{"compound": "simple hexagonal tin", "method": "DFT-r2SCAN", "position of the reflectivity dip [nm]": 660, "dip reflectance [%]": 78}